Simulation summary

ordered TlBiTe0.5Se1.5 (space group R3m, No. 160) was studied in r2SCAN, of the electrons alone, where its refraction index equals 4.150 and its double refraction equals 0.218. Y4Cu2O9 (space group I-42m, No. 121) (spin-restricted) was studied in r2SCAN+rVV10, where its volume equals 13.8 Å³ per atom.